First-principles data

ZrCuGa (110) surface in F-43m, 10.5 Å film
functional: r²SCAN+rVV10
density of states N(E) averaged over approximately EF ± 0.2 eV: 0.492 states/eV per atom

copper(II) tantalate in Imm2, Cu-site Au, 1 in 4
functional: r²SCAN
remark: doubtful
net μ_spin per cell: 2 μ_B

KNbO3 in R-3, (11-20) surface, 10.9 Å film
functional: HSE
computed smallest valence-to-conduction band gap at the same k-point: 5.562 eV

CdZn4S3Te2 (010) surface in Imm2, 6.1 Å film
functional: HSE
computed electronic band gap: 1.70 eV

BaCuBi in P-6m2, Ag substituting for Cu, 1 in 8
functional: HSE
ΔE_sub: -0.12 eV

tungsten diselenide, W-site In in a sheet, 1 in 12
functional: r²SCAN
net μ_spin per cell: 3 μ_B
largest on-site spin moment: 0.345 μ_B

TaNb4CN4 in I4mm
functional: GGA-PBEsol
remark: without LO-TO splitting
ω_max(Γ): 698 1/cm

InGaPSb in Cm, In-site Pb (next to 1 P and 3 Sb), 1 in 9
functional: r²SCAN+SOC
ΔE_sub: 1.44 eV

Zn2Cd4S5Se in P1
functional: Stillinger-Weber (force field)
polycrystalline shear modulus in the Voigt-Reuss-Hill approximation: 35.97 GPa
Hill-averaged Young's modulus: 91.15 GPa
Γ-point frequency of the computational cell's topmost phonon branch: 432.0 1/cm
Zn6S5Se–Cd6S5Se mixing energy (C222 endmembers as reference): 13.14 meV atom⁻¹
ν (Hill average): 0.267
longitudinal acoustic velocity (polycrystalline average): 4.850 km/s

ScCr2AlO6 in R3, neutral missing Sc atom, 40-atom cell
functional: PBE0
computed E_gap (HOMO-LUMO): 2.022 eV
net μ_spin per cell: 21 μ_B
largest on-site spin moment: 2.639 μ_B

La5TlSeS3 in Cm
functional: PET-MAD-S 1.6 (machine-learned potential)
polycrystalline shear modulus in the Voigt-Reuss-Hill approximation: 33.84 GPa
Hill-averaged Young's modulus: 89.04 GPa
Γ-point frequency of the computational cell's topmost phonon branch: 236.7 1/cm
La5TlSe4–La5TlS4 mixing energy (I4/m endmembers as reference): 4.261 meV atom⁻¹
ν (Hill average): 0.316
longitudinal acoustic velocity (polycrystalline average): 4.433 km/s

wurtzite boron nitride, B-site Fe, 1 in 36
functional: PBEsol+SOC
net μ_spin per cell: 4.981 μ_B
largest on-site spin moment: 3.621 μ_B
largest magnitude of the atomic orbital moment μL: 0.026 μ_B

Ba2Sn3O8 (110) surface in C2/m, 5.7 Å film
functional: HSE12
computed smallest valence-to-conduction band gap at the same k-point: 4.170 eV

Ta15Nb in Cmmm, Ta-site Mo (site 2 of 7), 1 in 45
functional: HSE
density of states N(E) averaged over approximately EF ± 0.4 eV: 1.057 states/eV per atom

GaAl6P6As in R3m, neutral missing Al atom (site 3 of 6), 42-atom cell
functional: MS1
net μ_spin per cell: 3 μ_B
largest on-site spin moment: 0.312 μ_B

LaPt3Al2 in Cmcm, neutral La-on-Al antisite, 24-atom cell
functional: GGA-PBEsol
density of states N(E) averaged over approximately EF ± 0.4 eV: 0.456 states/eV per atom

copper indium sulfide (11-20) surface in R3m, 5.8 Å film
functional: r²SCAN+D4
electron affinity (EA): 4.45 eV
observed: CuInS2 (chalcopyrite, I-42d): electron affinity 4.04 eV

CoNi3B4 in Cm
functional: optPBE-vdW
density of states N(E) averaged over approximately EF ± 0.4 eV: 0.406 states/eV per atom
CoB–NiB mixing energy (Cmcm endmembers as reference): -2.242 meV atom⁻¹

Ga3AlN4 in R3m, neutral missing Ga atom (site 3 of 3), 32-atom cell
functional: HSE
computed widest gap in the density of states around EF: 1.121 eV
computed E_gap (HOMO-LUMO): 1.121 eV
net μ_spin per cell: 3 μ_B
largest on-site spin moment: 0.679 μ_B
observed: Al0.25Ga0.75N (alloy): optical gap 4.2 eV (film, nanostructure, 10 K, approximate absorption edge, waveguide layer in GaN quantum dot heterostructure, photoluminescence excitation)

MgPb4S4Se in Imm2
functional: DFT-LDA
direction-averaged hole mass mh (harmonic mean): 0.218 m_e

iron dinitride (010) surface in Pnnm, 9.1 Å film
functional: r²SCAN
net magnetization: 0.60 μB/atom

MgLa2Pt3Zn4 in P-4m2, neutral Zn interstitial, 30-atom cell
functional: SOGGA
density of states N(E) averaged over approximately EF ± 0.4 eV: 0.515 states/eV per atom

Y2Rh2Au in P4/mbm
functional: GGA-PBEsol
density of states N(E) averaged over approximately EF ± 0.2 eV: 0.574 states/eV per atom
polycrystalline shear modulus in the Voigt-Reuss-Hill approximation: 36.41 GPa
Hill-averaged Young's modulus: 99.40 GPa
elastic stiffness constant C11: 168.1 GPa
elastic stiffness constant C12: 118.7 GPa
elastic stiffness constant C13: 95.02 GPa

Nb2VCr in Cmmm
functional: HSE
computed electronic band gap: 0.00 eV

Sr2Sb in I4/mmm, (100) surface, 4.9 Å film
functional: r²SCAN
average nearest-neighbor distance ⟨dNN⟩: 3.295 Å
film thickness (nucleus to nucleus): 4.548 Å
minimum interatomic distance: 3.242 Å

NpAl4 (100) surface in Imma, 8.8 Å film
functional: SOGGA
remark: not the ground state; doubtful: the run may have ended in a false, metastable or unconverged electronic or spin state
net magnetization: 0.44 μB/atom

AgAl in P4/nmm, (100) surface, 7.1 Å film
functional: r²SCAN+D3(BJ)+SOC
remark: doubtful
density of states N(E) averaged over approximately EF ± 0.2 eV: 0.320 states/eV per atom

SnZnSSe in P3m1, sheet, 3 layers
functional: HSE
remark: doubtful
valence band maximum below the vacuum level: 5.03 eV

K2In2AsP in P-1
functional: PET-MAD-S 1.6+D3(BJ) (machine-learned potential)
mean atomic volume: 29.4 Å³ per atom

HfIrCoIn in F-43m, (110) surface, 4.5 Å film
functional: GGA-PBEsol
remark: doubtful
density of states N(E) averaged over approximately EF ± 0.2 eV: 0.545 states/eV per atom

V3Cr5 (110) surface in P4/mmm, 4.0 Å film
functional: r²SCAN
WF: 4.75 eV

Mg3Zn4O7 in C2, neutral missing Mg atom (site 2 of 2), 28-atom cell
functional: HSE
computed widest gap in the density of states around EF: 2.245 eV
computed E_gap (HOMO-LUMO): 0.360 eV
net μ_spin per cell: 2 μ_B
largest on-site spin moment: 0.630 μ_B